Relaxed structures from a DFT study of these cases:
- a C vacancy with 2 N in place of 2 Si beside it near the interface of SiO2 on the polar faces of 4H-SiC
- a C vacancy near the interface of SiO2 on the polar faces of 4H-SiC

They can include metastable forms and reference structures, such as a clean host or a free molecule. Learned potentials proposed many of the starting structures, and made any amorphous part.

A periodic cell (C90H8N2O63Si118, charge -4), relaxed in r2SCAN:
281
Lattice="11.0972 0 0 -0.4268 11.089 0 -0.8096 0.6209 25.9901" pbc="T T T"
C 4.044 4.629 0.49
C 4.917 1.628 0.638
C 3.154 7.627 0.626
C 7.942 1.047 0.745
C 0.962 5.291 0.74
C 6.147 6.854 0.702
C 8.257 9.025 0.704
C 10.83 0.102 0.766
C 1.875 2.381 0.752
C 9.989 3.055 0.778
C 7.009 3.888 0.783
C 9.163 6.057 0.815
C 0.162 8.282 0.802
C 5.287 9.807 0.785
C 2.297 10.561 0.757
Si 3.616 2.894 1.239
Si 2.753 5.85 1.184
Si 5.709 5.122 1.315
Si 1.874 8.815 1.342
Si 7.016 10.317 1.295
Si 1.433 0.667 1.391
Si 6.567 2.175 1.364
Si 0.584 3.558 1.399
Si 8.714 4.309 1.396
Si -0.247 6.578 1.445
Si 7.837 7.317 1.363
Si 4.861 8.072 1.351
Si 9.961 9.494 1.391
Si 4.016 11.041 1.366
Si 9.624 1.365 1.511
C 2.732 5.83 3.123
C 6.561 2.14 3.238
C 3.591 2.892 3.164
C 5.707 5.099 3.204
C 7.851 7.306 3.241
C 4.853 8.063 3.221
C 1.88 8.788 3.222
C 7.01 10.295 3.198
C 4.011 11.032 3.236
C 1.443 0.652 3.261
C 9.561 1.385 3.342
C 0.588 3.596 3.263
C 8.708 4.339 3.269
C -0.253 6.562 3.287
C 9.972 9.517 3.266
Si 2.302 4.117 3.829
Si 4.425 6.327 3.821
Si 1.469 7.048 3.849
Si 6.562 8.563 3.845
Si 6.149 0.417 3.87
Si 3.153 1.168 3.856
Si 0.175 1.882 3.91
Si 8.255 2.613 3.921
Si 5.284 3.372 3.85
Si 10.42 4.83 3.9
Si 7.411 5.579 3.871
Si 9.557 7.794 3.891
Si 3.581 9.297 3.862
Si 0.597 10.013 3.881
Si 8.692 10.749 3.908
C 3.146 1.157 5.746
C 2.308 4.106 5.727
C 4.427 6.316 5.727
C 1.46 7.05 5.735
C 6.562 8.549 5.743
C 3.573 9.279 5.742
C 6.133 0.401 5.756
C 0.158 1.879 5.791
C 8.241 2.611 5.809
C 5.277 3.359 5.755
C 10.399 4.83 5.778
C 7.412 5.58 5.759
C 9.554 7.792 5.772
C 0.589 10.008 5.769
C 8.69 10.739 5.788
Si 1.448 0.653 6.397
Si 9.537 1.38 6.415
Si 6.517 2.108 6.444
Si 3.577 2.869 6.402
Si 0.607 3.612 6.381
Si 8.685 4.34 6.407
Si 5.704 5.083 6.385
Si 2.73 5.822 6.378
Si -0.246 6.56 6.376
Si 7.834 7.316 6.375
Si 4.852 8.046 6.366
Si 1.878 8.773 6.378
Si 9.98 9.519 6.407
Si 6.977 10.274 6.415
Si 3.998 11.011 6.386
C 7.839 7.335 8.248
C 4.861 8.041 8.248
C 3.987 11.005 8.24
C 1.447 0.655 8.272
C 9.533 1.385 8.293
C 6.478 2.09 8.346
C 3.569 2.871 8.274
C 0.61 3.62 8.253
C 8.686 4.343 8.291
C 5.719 5.083 8.275
C 2.736 5.83 8.271
C -0.241 6.572 8.252
C 1.876 8.764 8.254
C 9.983 9.53 8.29
C 6.979 10.293 8.309
Si 9.133 6.111 8.844
Si 1.883 2.389 8.906
Si 10.018 3.102 8.866
Si 6.951 3.787 8.92
Si 4.011 4.588 8.908
Si 1.036 5.336 8.907
Si 6.141 6.823 8.897
Si 3.17 7.552 8.912
Si 0.18 8.298 8.904
Si 8.258 9.066 8.917
Si 5.249 9.782 8.895
Si 2.318 10.493 8.871
Si -0.679 11.262 8.917
Si 7.808 0.95 8.982
Si 4.735 1.589 9.187
C 10.082 3.108 10.722
C 9.161 6.153 10.691
C 1.93 2.404 10.802
C 7.029 3.694 10.806
C 4.054 4.623 10.799
C 1.062 5.343 10.817
C 6.168 6.837 10.789
C 3.189 7.557 10.819
C 0.211 8.329 10.796
C 8.232 9.13 10.809
C 5.109 9.895 10.799
C 2.55 10.528 10.754
C -0.606 11.279 10.804
C 7.818 1.102 10.93
N 4.017 10.971 10.97
Si 8.763 4.359 11.121
Si 3.729 2.812 11.319
Si 1.605 0.668 11.409
Si 5.787 5.05 11.386
Si 2.786 5.832 11.441
Si -0.234 6.581 11.401
Si 7.868 7.344 11.396
Si 1.964 8.841 11.428
Si 10.009 9.573 11.398
Si 9.621 1.444 11.461
N 6.906 2.256 11.532
Si 0.647 3.611 11.45
Si 4.87 8.11 11.478
Si 6.88 10.396 11.454
C 8.797 4.37 12.842
C 6.711 2.203 13.105
C 1.54 0.679 13.277
C 5.849 5.099 13.254
C 2.814 5.848 13.347
C -0.247 6.547 13.306
C 7.922 7.292 13.296
C 1.919 8.802 13.312
C 10.043 9.574 13.272
C 7.027 10.29 13.328
C 9.623 1.46 13.416
C 3.649 2.879 13.375
C 0.606 3.618 13.406
C 4.932 8.056 13.432
Si 8.392 2.883 13.848
Si 5.399 3.386 13.802
Si 7.67 5.453 13.797
Si 9.628 7.829 13.837
Si 6.179 0.462 13.91
Si 10.247 4.803 13.863
Si 4.578 6.297 13.907
Si 1.467 7.078 13.895
Si 0.669 10.057 13.88
Si 8.74 10.794 13.905
C 4.07 10.961 13.87
Si 3.248 1.133 14.017
Si 0.259 1.864 13.975
Si 2.32 4.151 13.978
Si 6.669 8.548 13.962
Si 3.601 9.261 14.1
C 8.756 4.419 15.158
H 1.304 7.096 15.35
O 6.509 0.815 15.498
O 5.587 3.545 15.472
O 4.796 6.09 15.549
O 9.573 7.954 15.48
O 0.739 10.24 15.539
O 2.058 4.438 15.621
O 7.023 8.586 15.614
O 8.777 10.54 15.55
O 2.857 1.279 15.653
O 0.331 1.632 15.662
O 3.278 8.766 15.684
Si 8.531 9.034 16.105
Si 1.514 0.599 16.22
H 8.726 4.453 16.245
Si 5.236 4.798 16.426
H 10.342 1.674 17.032
Si 6.29 0.872 17.068
Si 2.467 5.034 17.062
Si 3.06 8.163 17.145
O 2.493 6.642 17.2
O 3.948 4.436 17.36
O 7.418 1.933 17.516
O 6.333 5.173 17.569
O 4.897 1.509 17.663
O 8.847 9.005 17.679
O 6.042 10.458 17.715
O 4.523 8.189 17.838
O 1.229 11.477 17.83
O 10.023 1.513 17.939
O 2.041 9.019 18.095
O 1.546 4.481 18.285
Si 8.676 2.197 18.455
Si 5.613 9.124 18.543
O 8.875 3.812 18.588
O 9.018 6.54 18.747
O 6.827 8.117 18.926
Si 8.439 8.053 18.906
Si 1.501 10.299 18.924
Si 4.577 2.225 19.086
Si 5.912 5.031 19.159
O 3.007 2.557 19.321
O 5.477 3.504 19.432
Si 8.752 5.129 19.515
Si 1.897 3.676 19.649
H 4.879 5.973 19.576
O 0.105 10.049 19.705
O 8.261 1.481 19.847
O 4.999 9.611 19.949
O 7.239 5.256 20.073
O 2.584 10.635 20.115
O 5.034 1.167 20.213
O 0.517 3.025 20.209
O 9.027 8.682 20.266
Si 4.132 10.778 20.621
O 9.803 4.926 20.725
Si -0.985 9.726 20.849
O 2.443 4.662 20.852
Si -0.499 3.642 21.332
Si 8.717 1.197 21.356
O 9.311 11.024 21.393
O 1.055 6.702 21.741
O 9.554 2.519 21.792
O -0.236 9.007 22.087
O 7.372 0.965 22.245
Si 1.688 5.264 22.166
O 4.554 10.698 22.182
O 0.46 4.229 22.513
Si 0.198 7.621 22.773
Si 5.627 11.542 23.08
O 9.968 6.782 23.204
O 2.573 5.539 23.48
O 5.193 1.576 23.817
O 1.155 7.901 24.043
O 8.851 4.449 24.077
O 4.088 3.697 24.2
O 2.604 1.576 24.349
O 9.736 2.02 24.328
O 5.081 5.992 24.304
O 3.931 8.189 24.27
O 6.66 8.252 24.271
O 2.362 10.114 24.316
O 8.686 10.376 24.324
O 6.146 10.65 24.3
O -0.02 11.239 24.332
Si 9.586 5.867 24.487
Si 3.682 5.175 24.624
Si 4.051 2.206 24.762
Si 5.312 7.512 24.84
Si 2.437 8.566 24.787
Si 7.3 9.671 24.855
Si 1.482 11.316 24.918
Si 9.614 11.618 24.911
Si 8.773 3.124 25.059
O 7.411 2.159 25.316
O -0.096 5.67 25.286
O 8.53 6.752 25.346
H 0.982 3.018 25.648
H 6.239 4.492 25.679
H -0.677 8.856 25.698
H 4.446 10.44 25.683

A periodic cell (C90H8N2O63Si118, charge -4), relaxed in r2SCAN:
281
Lattice="11.0972 0 0 -0.4268 11.089 0 -0.8096 0.6209 25.9901" pbc="T T T"
C 4.048 4.645 0.499
C 4.932 1.64 0.646
C 3.16 7.646 0.639
C 6.153 6.869 0.711
C 8.268 9.044 0.71
C 10.84 0.122 0.767
C 7.953 1.064 0.76
C 1.889 2.396 0.767
C 10.001 3.072 0.781
C 7.019 3.906 0.792
C 0.968 5.309 0.75
C 9.174 6.079 0.829
C 0.175 8.301 0.821
C 5.296 9.825 0.796
C 2.307 10.581 0.774
Si 2.759 5.866 1.199
Si 3.631 2.908 1.253
Si 5.717 5.136 1.325
Si 7.024 10.33 1.315
Si 1.44 0.685 1.408
Si 6.576 2.195 1.378
Si 0.595 3.573 1.408
Si 8.725 4.327 1.401
Si 7.843 7.337 1.376
Si 4.875 8.093 1.366
Si 1.883 8.836 1.366
Si 9.972 9.515 1.4
Si 4.029 11.058 1.378
Si 9.641 1.381 1.519
Si -0.235 6.597 1.462
C 2.747 5.848 3.14
C 3.605 2.903 3.182
C 5.717 5.12 3.218
C 4.864 8.083 3.241
C 1.897 8.809 3.249
C 7.021 10.307 3.218
C 1.462 0.666 3.279
C 6.577 2.156 3.251
C 0.6 3.616 3.274
C 8.724 4.354 3.275
C -0.235 6.581 3.306
C 7.865 7.32 3.255
C 9.987 9.533 3.281
C 4.03 11.046 3.254
C 9.583 1.395 3.351
Si 2.316 4.133 3.834
Si 4.439 6.35 3.842
Si 6.168 0.432 3.891
Si 3.172 1.177 3.879
Si 0.199 1.896 3.92
Si 8.279 2.623 3.923
Si 5.301 3.389 3.855
Si 10.434 4.845 3.916
Si 7.429 5.592 3.88
Si 1.489 7.07 3.873
Si 9.571 7.809 3.906
Si 6.575 8.577 3.856
Si 3.599 9.318 3.898
Si 0.613 10.03 3.903
Si 8.703 10.763 3.924
C 2.325 4.128 5.732
C 6.155 0.413 5.786
C 3.176 1.168 5.776
C 0.196 1.884 5.805
C 8.28 2.622 5.803
C 5.303 3.376 5.759
C 10.421 4.838 5.799
C 7.434 5.586 5.771
C 4.448 6.338 5.757
C 1.48 7.073 5.769
C 9.573 7.801 5.79
C 6.579 8.554 5.759
C 3.598 9.307 5.796
C 0.61 10.02 5.799
C 8.708 10.744 5.806
Si 1.483 0.66 6.433
Si 9.572 1.387 6.414
Si 6.566 2.13 6.437
Si 3.595 2.899 6.387
Si 0.631 3.617 6.398
Si 8.703 4.343 6.422
Si 5.727 5.099 6.396
Si 2.749 5.841 6.395
Si -0.23 6.568 6.395
Si 7.853 7.32 6.389
Si 4.874 8.069 6.409
Si 1.901 8.799 6.427
Si 9.997 9.526 6.427
Si 6.992 10.271 6.438
Si 4.027 11.041 6.441
C 3.582 2.928 8.243
C 1.497 0.656 8.324
C 9.581 1.384 8.27
C 6.556 2.109 8.321
C 0.636 3.62 8.275
C 8.699 4.334 8.317
C 5.734 5.105 8.284
C 2.747 5.851 8.288
C -0.225 6.572 8.272
C 7.856 7.325 8.263
C 4.875 8.083 8.31
C 1.903 8.805 8.327
C 10 9.529 8.31
C 6.982 10.271 8.324
C 4.026 11.069 8.349
Si 1.924 2.399 8.942
Si 10.039 3.085 8.88
Si 4.029 4.624 8.917
Si 1.05 5.332 8.922
Si 9.144 6.092 8.858
Si 6.157 6.838 8.919
Si 3.181 7.56 8.941
Si 0.189 8.296 8.927
Si 8.274 9.047 8.936
Si -0.652 11.262 8.936
Si 7.88 0.902 9
Si 6.947 3.796 8.952
Si 5.265 9.829 8.995
Si 2.374 10.527 8.99
Si 4.815 1.747 9.057
C 10.096 3.055 10.738
C 9.14 6.056 10.702
C 8.042 0.79 10.785
C 2.039 2.378 10.827
C 4.082 4.62 10.808
C 1.065 5.309 10.832
C 6.167 6.861 10.811
C 3.192 7.521 10.847
C 0.188 8.261 10.815
C 8.272 9.007 10.824
C -0.55 11.236 10.817
C 6.888 3.768 10.862
C 5.151 9.84 10.943
C 2.523 10.463 10.929
Si 8.712 4.26 11.129
Si 4.073 2.788 11.326
Si 1.599 0.663 11.409
Si 9.606 1.367 11.427
Si 0.687 3.558 11.446
Si 5.771 5.127 11.439
Si -0.262 6.511 11.405
Si 7.887 7.278 11.403
Si 1.912 8.751 11.442
Si 10.013 9.534 11.396
Si 6.998 10.333 11.428
Si 2.785 5.786 11.454
Si 4.885 8.06 11.485
N 3.954 10.695 11.581
N 6.11 2.734 11.748
C 8.769 4.341 12.845
C 6.587 2.285 13.188
C 4.019 10.904 13.155
C 1.499 0.651 13.266
C 5.83 5.127 13.326
C -0.274 6.503 13.314
C 7.915 7.265 13.308
C 1.88 8.75 13.317
C 10.024 9.544 13.275
C 7.034 10.278 13.327
C 9.608 1.439 13.443
C 3.655 2.871 13.424
C 0.605 3.596 13.414
C 2.805 5.824 13.369
C 4.927 8.042 13.432
Si 6.167 0.482 13.72
Si 3.21 1.115 13.849
Si 8.346 2.855 13.814
Si 7.655 5.434 13.821
Si 9.613 7.798 13.843
Si 5.361 3.436 13.939
Si 10.225 4.757 13.864
Si 4.56 6.302 13.946
Si 1.431 7.023 13.9
Si 0.629 10.019 13.872
Si 8.736 10.78 13.913
Si 0.255 1.851 13.979
Si 2.313 4.126 13.99
Si 6.671 8.534 13.96
Si 3.565 9.193 14.003
C 8.725 4.377 15.157
H 1.265 7.083 15.348
O 5.985 0.609 15.375
O 3.059 0.889 15.506
O 9.565 7.937 15.487
O 0.678 10.175 15.534
O 5.515 3.639 15.61
O 2.089 4.402 15.647
O 4.748 6.183 15.599
O 7.01 8.563 15.611
O 8.748 10.527 15.562
O 0.518 1.644 15.658
O 3.338 8.931 15.654
Si 8.517 9.013 16.105
Si 1.615 0.504 16.16
H 8.697 4.407 16.243
Si 5.192 4.923 16.519
Si 6.169 0.783 16.958
H 10.416 1.694 17.038
Si 2.425 5.09 17.068
O 2.428 6.709 17.102
Si 3.068 8.204 17.082
O 7.439 1.748 17.245
O 3.91 4.577 17.463
O 5.98 10.401 17.644
O 4.877 1.492 17.667
O 6.287 5.31 17.653
O 8.815 8.98 17.68
O 4.516 8.134 17.799
O 1.309 11.482 17.78
O 10.011 1.529 17.906
O 2.074 9.048 18.059
Si 8.585 2.121 18.32
O 1.501 4.546 18.294
O 8.684 3.745 18.497
Si 5.584 9.09 18.518
O 8.946 6.471 18.659
Si 8.415 7.994 18.884
O 6.804 8.113 18.947
Si 1.507 10.307 18.899
Si 4.573 2.224 19.081
Si 5.888 5.045 19.234
O 3.011 2.6 19.268
O 5.515 3.482 19.385
Si 8.697 5.063 19.441
Si 1.888 3.694 19.627
O 0.089 10.042 19.632
O 8.154 1.413 19.72
H 4.843 5.928 19.743
O 4.945 9.613 19.897
O 7.235 5.24 20.12
O 2.55 10.637 20.122
O 4.99 1.172 20.224
O 0.538 2.974 20.17
O 9.076 8.569 20.232
O 9.814 4.852 20.584
Si 4.103 10.772 20.615
Si -0.99 9.684 20.786
O 2.421 4.653 20.852
Si 8.653 1.15 21.234
Si -0.515 3.587 21.257
O 9.241 10.968 21.265
O 9.514 2.461 21.668
O 1.043 6.688 21.749
O -0.22 9.017 22.043
O 7.336 0.936 22.167
Si 1.648 5.238 22.169
O 4.544 10.667 22.167
O 0.403 4.201 22.459
Si 0.202 7.639 22.767
Si 5.615 11.531 23.056
O 9.969 6.81 23.21
O 2.53 5.479 23.494
O 5.181 1.568 23.787
O 1.167 7.929 24.028
O 8.857 4.473 24.081
O 4.134 3.71 24.219
O 9.727 2.038 24.309
O 5.055 6.02 24.294
O 3.933 8.222 24.28
O 6.66 8.268 24.282
O 2.363 10.141 24.329
O 8.694 10.393 24.322
O 6.16 10.667 24.282
O -0.012 11.269 24.339
O 2.608 1.606 24.362
Si 9.59 5.892 24.496
Si 3.674 5.177 24.631
Si 4.069 2.213 24.768
Si 5.307 7.531 24.849
Si 2.438 8.593 24.799
Si 7.308 9.688 24.859
Si 1.488 11.346 24.934
Si 9.617 11.642 24.911
Si 8.775 3.143 25.061
O 7.412 2.181 25.323
O -0.089 5.699 25.292
O 8.54 6.78 25.359
H 0.997 3.031 25.663
H 6.246 4.509 25.688
H -0.658 8.873 25.716
H 4.456 10.461 25.694

A periodic cell (C90H8N2O63Si118, charge -4), relaxed in r2SCAN:
281
Lattice="11.0972 0 0 -0.4268 11.089 0 -0.8096 0.6209 25.9901" pbc="T T T"
C 4.048 4.646 0.505
C 4.93 1.644 0.65
C 3.16 7.651 0.642
C 6.153 6.876 0.713
C 8.267 9.048 0.714
C 10.841 0.127 0.771
C 7.95 1.069 0.758
C 1.883 2.402 0.767
C 9.998 3.076 0.784
C 7.016 3.911 0.796
C 0.968 5.314 0.754
C 9.173 6.083 0.832
C 0.174 8.307 0.825
C 5.297 9.83 0.804
C 2.305 10.585 0.778
Si 2.76 5.871 1.203
Si 3.624 2.91 1.254
Si 5.715 5.145 1.327
Si 7.028 10.339 1.316
Si 1.44 0.691 1.41
Si 6.576 2.198 1.379
Si 0.593 3.58 1.411
Si 8.723 4.332 1.405
Si 7.843 7.341 1.378
Si 4.871 8.095 1.371
Si 1.885 8.84 1.368
Si 9.97 9.521 1.406
Si 4.025 11.061 1.387
Si 9.635 1.383 1.521
Si -0.236 6.603 1.464
C 2.743 5.853 3.144
C 3.602 2.904 3.184
C 5.717 5.12 3.217
C 4.866 8.085 3.245
C 7.022 10.314 3.221
C 1.457 0.67 3.284
C 6.575 2.157 3.252
C 0.6 3.616 3.277
C 8.723 4.36 3.279
C -0.235 6.585 3.308
C 7.864 7.327 3.258
C 1.899 8.812 3.252
C 9.99 9.536 3.284
C 4.025 11.048 3.259
C 9.581 1.402 3.353
Si 2.315 4.137 3.837
Si 4.438 6.348 3.839
Si 6.162 0.43 3.894
Si 3.17 1.177 3.883
Si 0.192 1.899 3.929
Si 8.276 2.63 3.925
Si 5.297 3.389 3.857
Si 10.435 4.85 3.914
Si 7.426 5.596 3.882
Si 1.487 7.075 3.881
Si 9.572 7.812 3.909
Si 6.575 8.583 3.866
Si 3.601 9.319 3.9
Si 0.614 10.03 3.909
Si 8.707 10.767 3.92
C 2.321 4.122 5.735
C 4.448 6.327 5.75
C 6.153 0.41 5.786
C 3.169 1.157 5.783
C 0.186 1.882 5.818
C 8.271 2.624 5.808
C 5.294 3.369 5.759
C 10.423 4.844 5.793
C 7.431 5.588 5.773
C 1.487 7.074 5.779
C 9.573 7.801 5.792
C 6.582 8.557 5.766
C 3.6 9.3 5.794
C 0.613 10.017 5.802
C 8.713 10.748 5.801
Si 1.474 0.653 6.442
Si 9.558 1.389 6.423
Si 6.55 2.128 6.428
Si 3.586 2.889 6.392
Si 0.624 3.622 6.396
Si 8.708 4.352 6.413
Si 5.722 5.09 6.396
Si 2.754 5.835 6.404
Si -0.223 6.575 6.398
Si 7.853 7.323 6.394
Si 4.876 8.056 6.404
Si 1.908 8.805 6.441
Si 10 9.527 6.427
Si 7.003 10.281 6.437
Si 4.027 11.027 6.455
C 3.558 2.909 8.248
C 1.474 0.655 8.335
C 9.547 1.397 8.299
C 6.52 2.125 8.317
C 0.623 3.631 8.27
C 8.711 4.356 8.3
C 5.732 5.085 8.284
C 2.754 5.844 8.3
C -0.214 6.589 8.275
C 7.857 7.337 8.268
C 4.882 8.053 8.28
C 1.919 8.823 8.347
C 10.006 9.536 8.308
C 7.011 10.303 8.32
C 4.041 11.042 8.354
Si 1.883 2.396 8.928
Si 10.031 3.108 8.878
Si 6.98 3.806 8.918
Si 4.023 4.589 8.938
Si 1.054 5.343 8.925
Si 9.156 6.119 8.857
Si 6.158 6.816 8.919
Si 3.198 7.564 8.948
Si 0.209 8.316 8.933
Si 8.283 9.063 8.938
Si -0.682 11.268 8.939
Si 7.818 0.952 8.981
Si 5.314 9.774 9.004
Si 2.385 10.561 9.035
Si 4.775 1.712 9.062
C 10.085 3.098 10.739
C 9.183 6.127 10.706
C 1.891 2.358 10.82
C 7.04 3.653 10.807
C 4.062 4.484 10.821
C 1.074 5.328 10.835
C 6.194 6.72 10.804
C 3.22 7.526 10.849
C 0.242 8.319 10.821
C 8.321 9.07 10.826
C 5.431 9.635 10.786
C -0.715 11.272 10.824
C 7.8 1.079 10.93
C 2.392 10.617 11.001
Si 8.768 4.342 11.13
Si 3.717 2.458 11.34
Si 5.779 4.97 11.384
Si 2.818 5.767 11.442
Si -0.222 6.565 11.41
Si 7.877 7.302 11.395
Si 4.944 8.052 11.442
Si 10.022 9.539 11.414
Si 6.952 10.301 11.429
Si 1.418 0.67 11.463
Si 9.571 1.445 11.475
N 6.866 2.233 11.513
Si 0.648 3.601 11.463
Si 1.968 8.817 11.458
N 3.835 0.364 11.825
C 8.776 4.349 12.853
C 6.682 2.191 13.095
C 1.414 0.668 13.322
C 5.83 5.059 13.258
C -0.267 6.527 13.317
C 7.904 7.265 13.304
C 1.873 8.771 13.328
C 10.01 9.549 13.291
C 7.013 10.269 13.328
C 3.911 11.004 13.264
C 3.619 2.855 13.403
C 0.585 3.607 13.429
C 2.806 5.825 13.356
C 4.928 8.034 13.419
C 9.58 1.454 13.454
Si 6.123 0.445 13.727
Si 5.36 3.365 13.826
Si 7.645 5.432 13.801
Si 9.603 7.804 13.849
Si 3.128 1.136 13.928
Si 8.361 2.872 13.865
Si 10.224 4.788 13.876
Si 4.573 6.273 13.894
Si 1.445 7.039 13.896
Si 0.607 10.031 13.911
Si 8.71 10.781 13.921
Si 0.205 1.868 14.026
Si 2.306 4.137 13.981
Si 6.657 8.524 13.96
Si 3.56 9.222 13.965
C 8.723 4.407 15.168
H 1.288 7.092 15.348
O 5.992 0.608 15.383
O 5.576 3.528 15.497
O 4.818 6.095 15.535
O 9.554 7.94 15.492
O 2.931 1.057 15.599
O 2.067 4.416 15.63
O 7.003 8.562 15.613
O 3.366 8.98 15.631
O 0.671 10.191 15.572
O 8.73 10.533 15.569
O 0.388 1.646 15.71
Si 8.505 9.016 16.111
Si 1.528 0.542 16.218
H 8.688 4.444 16.254
Si 5.242 4.809 16.425
Si 6.177 0.791 16.964
Si 2.479 5.089 17.038
Si 3.1 8.231 17.049
H 10.376 1.662 17.064
O 2.525 6.707 17.063
O 7.426 1.783 17.254
O 3.949 4.484 17.363
O 6.328 5.192 17.573
O 4.874 1.475 17.677
O 8.818 8.983 17.685
O 6.025 10.419 17.656
O 4.544 8.169 17.767
O 1.24 11.48 17.833
O 9.982 1.492 17.939
O 2.086 9.049 18.033
Si 8.572 2.123 18.34
O 1.566 4.592 18.291
O 8.712 3.744 18.51
Si 5.607 9.104 18.513
O 8.958 6.472 18.654
Si 8.42 7.991 18.885
O 6.808 8.104 18.939
Si 1.499 10.28 18.907
Si 4.559 2.214 19.084
Si 5.887 5.019 19.155
O 3 2.601 19.269
O 5.501 3.471 19.39
Si 8.691 5.069 19.441
Si 1.899 3.72 19.623
H 4.835 5.933 19.586
O 0.093 9.981 19.648
O 8.118 1.428 19.739
O 4.961 9.619 19.892
O 0.525 3.027 20.14
O 7.21 5.251 20.07
O 2.55 10.604 20.127
O 4.965 1.169 20.238
O 9.062 8.555 20.247
O 9.778 4.868 20.616
Si 4.102 10.761 20.618
Si -1.001 9.669 20.797
O 2.433 4.66 20.862
Si 8.651 1.151 21.239
Si -0.522 3.602 21.253
O 9.235 10.965 21.251
O 9.53 2.454 21.662
O 1.043 6.693 21.756
O -0.24 9.017 22.067
O 7.342 0.937 22.183
Si 1.651 5.242 22.174
O 4.552 10.656 22.169
O 0.405 4.204 22.455
Si 0.199 7.638 22.777
Si 5.614 11.528 23.061
O 9.968 6.804 23.214
O 2.527 5.481 23.503
O 5.173 1.563 23.789
O 1.166 7.931 24.035
O 8.852 4.475 24.084
O 4.139 3.713 24.223
O 9.724 2.041 24.313
O 5.053 6.025 24.3
O 3.932 8.228 24.283
O 6.66 8.271 24.282
O 2.362 10.147 24.333
O 8.694 10.396 24.328
O 6.157 10.669 24.292
O -0.014 11.272 24.34
O 2.606 1.611 24.369
Si 9.588 5.892 24.501
Si 3.674 5.179 24.636
Si 4.069 2.217 24.77
Si 2.438 8.598 24.803
Si 5.307 7.537 24.851
Si 7.307 9.69 24.863
Si 1.484 11.35 24.938
Si 9.616 11.646 24.915
Si 8.773 3.147 25.064
O 7.408 2.188 25.324
O -0.091 5.7 25.296
O 8.539 6.782 25.362
H 0.99 3.036 25.663
H 6.242 4.512 25.692
H -0.658 8.882 25.72
H 4.456 10.466 25.702
